1. Mo$_{5}$S$_{7}$SeTe$_{2}$ [Cm]: r²SCAN+D3(BJ) average volume per atom 20 A^3/atom